- a-InGaZnO4 (cooling rate 3 K/ps), O atom (bonded to 2 In, 1 Ga and 1 Zn; to 2 In and 1 Ga without the defect; 3.56 Å from the defect) at interstitial H (charge -1; as a hydroxyl; nearest metals Ga at 2.4 Å, Zn at 2.6 Å, Ga at 2.6 Å, In at 2.7 Å and In at 2.9 Å): LAK on r2SCAN geometries (remark: such values missed their lab check; a learned potential made the glass; metals trap two of the electrons, and in HSE06 such forms are almost never as stable as charge +1; includes a lasting rearrangement of the glass) ¹⁷O quadrupole coupling C_Q (eQV_zz/h) -1.82 MHz